First-principles data

Compound	Space group	Theory	Result
gadolinium iodate (Gd(IO₃)₃)	P2₁/c, no. 14	DFT-r2SCAN	electrons per atom (filled shells, O 2p) 4.9; band centre from the valence band top (filled shells, O 2p) -2.16 eV
RbLu(SeO3)2	P63mc	DFT-r2SCAN	electrons per atom (filled shells, Se 4p) 2.1; band centre from the valence band top (filled shells, Se 4p) -4.68 eV; electrons per atom (filled shells, O 2p) 4.9; band centre from the valence band top (filled shells, O 2p) -2.43 eV
GaCu₃Ni₂	Cmcm, no. 63	DFT-r2SCAN	electrons per atom (filled shells, Ni 3d) 9.0; band centre from the Fermi level (filled shells, Ni 3d) -1.68 eV; electrons per atom (filled shells, Cu 3d) 9.8; band centre from the Fermi level (filled shells, Cu 3d) -3.05 eV; electrons per atom (filled shells, Ga 4s) 1.2; band centre from the Fermi level (filled shells, Ga 4s) -7.61 eV
GaZnIrCo	F4̄3m, no. 216	DFT-r2SCAN	electrons per atom (filled shells, Ga 4s) 1.2; band centre from the Fermi level (filled shells, Ga 4s) -7.85 eV; electrons per atom (filled shells, Ga 4p) 2.7; band centre from the Fermi level (filled shells, Ga 4p) -4.48 eV
Ga₆InCa	Pmm2, no. 25	DFT-r2SCAN	electrons per atom (filled shells, Ga 4p) 2.1; band centre from the Fermi level (filled shells, Ga 4p) -3.75 eV
In₃ZnSc₄	P4/mmm, no. 123	DFT-r2SCAN	electrons per atom (filled shells, Sc 3d) 2.0; band centre from the Fermi level (filled shells, Sc 3d) -1.58 eV; electrons per atom (filled shells, Zn 3d) 9.9; band centre from the Fermi level (filled shells, Zn 3d) -7.45 eV; electrons per atom (filled shells, In 5s) 1.2; band centre from the Fermi level (filled shells, In 5s) -6.00 eV
Na2UGeSe4	P2/m	r²SCAN+rVV10	electrons per atom (filled shells, U 6d) 2.4; electrons per atom (filled shells, U 5f) 2.9; band centre from the valence band top (filled shells, U 5f) -0.90 eV; electrons per atom (filled shells, Ge 4s) 1.9; band centre from the valence band top (filled shells, Ge 4s) -6.71 eV; electrons per atom (filled shells, Ge 4p) 1.8
Ca5Ge2As6	Pbam	DFT-r2SCAN	electrons per atom (filled shells, Ge 4s) 1.4; band centre from the Fermi level (filled shells, Ge 4s) -9.45 eV; electrons per atom (filled shells, Ge 4p) 2.5; electrons per atom (filled shells, As 4s) 1.7; band centre from the Fermi level (filled shells, As 4s) -10.39 eV; electrons per atom (filled shells, As 4p) 4.3
AlAuTm	Pnma, no. 62	DFT-r2SCAN	electrons per atom (filled shells, Tm 5d) 2.1; band centre from the Fermi level (filled shells, Tm 5d) -2.65 eV; electrons per atom (filled shells, Au 5d) 9.5; band centre from the Fermi level (filled shells, Au 5d) -5.60 eV; electrons per atom (filled shells, Al 3p) 2.5; band centre from the Fermi level (filled shells, Al 3p) -2.90 eV
Co₁₀FeB₃	Fm3̄m, no. 225	DFT-r2SCAN	electrons per atom (filled shells, Fe 3d) 6.6; band centre from the Fermi level (filled shells, Fe 3d) -3.27 eV; electrons per atom (filled shells, Co 3d) 7.8; band centre from the Fermi level (filled shells, Co 3d) -2.76 eV; electrons per atom (filled shells, B 2p) 2.9; band centre from the Fermi level (filled shells, B 2p) -4.76 eV
La2Ti2O5Se2	C2/m	DFT-r2SCAN	electrons per atom (filled shells, O 2p) 4.8; band centre from the valence band top (filled shells, O 2p) -4.10 eV; electrons per atom (filled shells, Se 4p) 4.5; band centre from the valence band top (filled shells, Se 4p) -1.55 eV
Au₃CuLa₂Si₄	P4̄m2, no. 115	DFT-r2SCAN	electrons per atom (filled shells, La 5d) 2.3; band centre from the Fermi level (filled shells, La 5d) -2.86 eV; electrons per atom (filled shells, La 4f) 0.2; band centre from the Fermi level (filled shells, La 4f) -1.99 eV; electrons per atom (filled shells, Cu 3d) 9.7; band centre from the Fermi level (filled shells, Cu 3d) -3.24 eV